According to LDA, D023 ZrAl3 (I4/mmm) (under 5 GPa pressure) has a N(E) within ~0.2 eV of E_F of 0.251 states/eV per atom.